GGA-PBEsol predicts that the (11$\bar{2}$0) face of TiVMo$_{2}$N$_{4}$ (P3m1) (film 5.6 angstroms in thickness) has a computed E$_{gap}$ of 0.0 eV. HSE gives the (11-20) surface of Ba2NiP (R3m) (8.2 Å film) a computed E$_{gap}$ of 0.0 eV. optPBE-vdW gives the (010) surface of In3PSb2 (Cm) (6.7 Å film) a computed E$_{gap}$ of 0.3 eV. HSE gives a (100) surface slab of La$_{3}$PtTe$_{2}$ (roughly 9 angstroms thick, using the ordered phase's crystallographic axes) a computed E$_{gap}$ of 0.0 eV.